First-principles data

[HISS] Ag1 Pd3 Te1 (space group P2₁/m, monoclinic): electronic DOS in a window of about ±0.2 eV centered on the Fermi energy = 0.250 states/eV per atom